Calculated properties

r²SCAN on PBEsol geometries predicts that oxygen atoms inserted at random interstitial positions in tungsten (space group Im-3m, no. 229) (3.0 per 100 lattice sites) has a rough share of the projected density of states at the Fermi level (on W) of 99 % and a rough share of the projected density of states at the Fermi level (on O) of 1 %.
ωB97M-V//ωB97X-D3(BJ) predicts that dissociative electron attachment to gas-phase HfOF yielding HfO⁻ + F (remark: not checked against measurements) has a thermochemical threshold energy at 0 K of 5.19 eV.
DLPNO-CCSD(T)/CBS//B3LYP-D4 plus ωB97M-V/SMD solvation gives the aqueous cleavage of the B-N bond of B(NH2)(OH)-NHB(NH2)2 (a cluster model of boron nitride) by OH⁻ (3 further explicit waters, etchant at 1 mol/L, associative path) (remark: this method missed its lab check) a Gibbs energy barrier at 25 °C (largest rise from the reactants or any minimum reached first) of 86.9 kJ/mol and a log10 of the Eyring rate per bond in s⁻¹ (25 °C, 1 mol/L of etchant) of -2.4.
ωB97M-V//ωB97X-D3(BJ) predicts that gaseous RhMeCl2 (name: dichloro(methyl)rhodium) (remark: a ground state's spin is unsure) has a Rh 4d share of the orbital emptied by vertical ionization of 69 %, a Cl 3p share of the orbital emptied by vertical ionization of 18 %, a Rh 5s share of the orbital emptied by vertical ionization of 8 %, a C 2p share of the orbital emptied by vertical ionization of 4 % and a root-mean-square radius of the orbital emptied by vertical ionization of 1.4 Å.
harmonic transition-state theory on rev-vdW-DF2 gives Al/Rh-terminated RhAl(110): AlH2(N(CH3)3)* -> AlH(N(CH3)3)* + H* (remark: this method missed its lab check on barriers) a log10 of the forward rate constant in s⁻¹ (200 °C) of 12.7, a log10 of the forward rate constant in s⁻¹ (300 °C) of 12.8, a log10 of the forward rate constant in s⁻¹ (400 °C) of 12.9 and a log10 of the backward rate constant in s⁻¹ (300 °C, per site at unit coverages) of 11.4.
ωB97M-V//ωB97X-D3(BJ) gives dissociative electron attachment to gas-phase SiOCl yielding SiCl⁻ + O (remark: not checked against measurements) a thermochemical threshold energy at 0 K of 4.43 eV.
LAK on r²SCAN geometries gives GaAs (F-43m) with Te on 1.56% of the As sites (3.4×10²⁰ cm⁻³) (periodic array of neutral dopants, at the undoped r2SCAN lattice, no spin-orbit coupling) (remark: the same calculation in HSE06 missed its lab check; the sampled k-points may miss some valleys) a rise of the absorption edge (undoped host with as many electrons in jellium) of 0.520 eV, an optical effective mass (undoped host with as many electrons in jellium) of 0.190 m_e and a unscreened plasma energy (undoped host with as many electrons in jellium) of 1.58 eV.
DFT (PBEsol) predicts that vacancy-compensated Mg-doped Pca2₁ HfO2, Mg on 3.12% of cation sites and vacancies on 1.56% of O sites ((111) film at 0% biaxial strain, one quasi-random Hf31MgO63 cell, single domain, axis 1 the long one and 3 along the polarization as counted from fluorite) (remark: not checked against measurements) has a piezoelectric constant d33,f of a clamped film (along its normal) of -1.55 pm/V.
hybrid DFT (HSE06) gives the gold-boron pair (AuSi–BSi) in silicon (charge 0, spin 1, about C1 symmetry, nucleus: Si with 4 Si at 2.35 to 2.36 Å, 6.81 Å from the atom with the most spin) (remark: the ground state is unsure) a net spin on the atom (in its Voronoi cell) of 0.030 electrons, a net s spin on the atom (in its PAW sphere) of 0.002 electrons, a net p spin on the atom (in its PAW sphere) of 0.012 electrons and a net d spin on the atom (in its PAW sphere) of 0.001 electrons.
HSE06 on r²SCAN geometries gives an In atom (bonded to 6 O; 3.44 Å from the defect) at interstitial H (charge +1; as a hydroxyl; nearest metals Ga at 2.5 Å, Ga at 2.6 Å, In at 2.7 Å, In at 3.0 Å and In at 3.0 Å) in amorphous ternary oxide containing indium and gallium in a mole ratio of 1 to 1 (remark: such values missed their lab check, which had only other elements; a learned potential made the glass) a quadrupole coupling C_Q of ¹¹⁵In of -117 MHz.
r²SCAN+rVV10 gives a C atom (bonded to 3 H and N; one of 2 alike) of gaseous (dimethylamino)silane (SiH3(NMe2)) (isolated molecule) a shortest bond length C-H of 1.09 Å, a longest bond length C-H of 1.10 Å and a bond length C-N of 1.45 Å.
PBE0-D3(BJ) on r²SCAN+rVV10 geometries gives the reaction Si-O + H2O → Si-OH + H-O of one molecule with one Si-O bond in F-doped silicon oxide (SiOF) with 7 at.% F (amorphous Si36F8O68 model) (mean over 3 typical bonds) (remark: barely checked against measurements; the glass is a bond-switching model; probably about 0.2 eV too low, to judge by coupled cluster on molecules) a transition-state energy (relative to the free gas and the empty glass) of 1.42 eV and an activation barrier (from the molecule's lowest state beside the bond) of 1.56 eV.
r²SCAN-D4//ωB97X-D3(BJ) predicts that an intermediate of the gas-phase ligand exchange SiCl4 + AlH3 → SiHCl3 + AlH2Cl (singlet, with both the old and the new bonds) (remark: not checked against measurements) has an enthalpy at 298 K relative to the separated reactants of -4.8 kJ/mol.
a collision-limit estimate on ωB97M-V//PBE0-D3(BJ) with Lindemann falloff gives the gas-phase reaction Nb(CH3O)5 → NbO(CH3O)4 + CH3 (remark: not checked against measurements) a log10 of an upper bound on the rate constant in s⁻¹ (300 °C, in 100 Pa of N2) of -12.4.
optB88-vdW//rev-vdW-DF2 gives O atom transfer from adsorbed HCHO to the Al-terminated Al3Ta(110) surface, leaving CH2* (remark: not checked against measurements) a reaction energy (each species adsorbed separately) of -1.56 eV.
PBEsol ΔSCF on r²SCAN+rVV10 geometries predicts that an N atom (bonded to 4 Mo of the surface) of reacted NF3 (split into N (on Mo) and 3 × F (on Mo)) on Mo(110) (clean surface) (coverage 0.89 per nm²) (remark: not checked against measurements; other products may be lower) has a core-level N 1s binding-energy shift (relative to N bonded to 3 F in gaseous NF3, after adding the adsorbate-free surface's work function) of -12.47 eV.
rev-vdW-DF2 gives (SH)_Se defect in isolated 1L 1T-PtSe2 (remark: such values missed their lab check) a transition level above valence band (+1/0) of 0.67 eV, a transition level below conduction band (+1/0) of 0.63 eV, a transition level relative to the vacuum level (+1/0) of -5.19 eV, a transition level above valence band (0/-1) of 1.08 eV, a transition level below conduction band (0/-1) of 0.22 eV and a transition level relative to the vacuum level (0/-1) of -4.78 eV.
a collision-limit estimate on r²SCAN-D4//PBE0-D3(BJ) predicts that the gas-phase reaction Sr(OtBu)2 → Sr(OtBu) + OtBu (remark: not checked against measurements) has a log10 of an upper bound on the high-pressure rate constant in s⁻¹ (200 °C) of -22.8, a log10 of an upper bound on the high-pressure rate constant in s⁻¹ (300 °C) of -15.6 and a log10 of an upper bound on the high-pressure rate constant in s⁻¹ (400 °C) of -10.6.
r²SCAN with half a core hole predicts that an O atom (neighbours Ga at 1.83 Å (which has 5 O), In at 2.11 Å (6 O), In at 2.13 Å (5 O)) in a-InGaZnO4 at a low density of 5.53 g/cm³ (defect-free, quenched sample 2, 1 eV broadening, energy scale calibrated to ZnO's measured peak) (remark: not checked against measurements; a learned potential made the glass) has a peak cross-section of the O K-edge absorption (1st of 3 peaks) of 1.05 Mb, a peak cross-section of the O K-edge absorption (2nd of 3 peaks) of 0.75 Mb and a peak cross-section of the O K-edge absorption (3rd of 3 peaks) of 0.92 Mb.
LDA + Landauer transport gives the C54 TiSi2(001) / 4 atomic planes of hcp Ti(0001) / bcc Mo(110) junction (listed from the bottom up, matched at 7:19:21 surface cells, strained by up to 2.9%, each crystal's close-packed rows turned from the last one's by 11° then 0°, with a the shortest axis and c the longest) (remark: the same calculation in r2SCAN missed its lab check on sharp joins of pure metals; an idealized interface; its magnetic state is unsure; a lower structure may exist) a specific resistance of one spin channel alone (spin up) of 7.80 fΩ m² and a specific resistance of one spin channel alone (spin down) of 7.80 fΩ m².
CCSD(T)//ωB97X-D3(BJ) predicts that the gas-phase dissociation Mo(CO)3 → Mo(CO)2 + CO (remark: not checked against measurements; a ground state's spin is unsure) has a bond dissociation energy at 0 K of 2.56 eV.
LAK on r²SCAN geometries gives an O atom (bonded to 3 In and 1 Zn; 3.12 Å from the defect) at an O vacancy (charge 0; the missing O was bonded to 4 In; nearest metals In at 1.6 Å, In at 2.0 Å, In at 2.2 Å, In at 2.6 Å and Ga at 3.7 Å) in a-InGaZnO (In:Ga:Zn = 4:1:1) (remark: such values missed their lab check; a learned potential made the glass; it may ionize in a larger cell) a quadrupole coupling C_Q of ¹⁷O of 2.19 MHz.
RPBE//rev-vdW-DF2 predicts that the (211) surface plane of copper dialuminide (space group I4/mcm, no. 140) (outer planes as cut: Cu/Cu/Al/Al at depths of 0.0/1.2/1.4/1.7 Å, axes: 6.0 × 6.0 × 4.9 Å) (remark: not checked against measurements) has a work function of 3.94 eV.
DFT (r2SCAN) predicts that an O vacancy in a stack of amorphous Ta2O5 between TiN(001) electrodes (2.1 Å from the electrode's outer plane at interface 2, at a site bonded to 2 Ta + 1 Ti, 8.6×10¹³ per cm²) (remark: one site in one model) has a number of Bader electrons that the electrode gains from the defect of 0.39 and a shortest distance across the vacancy, Ta-Ti of 3.04 Å.